Simulation summary

formula	space group	case	functional	average volume per atom [Å^3/atom]
LiBiGe2O6	#123	under 6 GPa	PET-OMat-S (machine-learned potential)	10.6
Y3Sc2InN6	#8	-	DFT-PBEsol	13.0